compound; symmetry; functional; cell volume per atom [Å3/atom]
LaCuAuGa2 intermetallic; I-4m2, #119; PBEsol; 19.2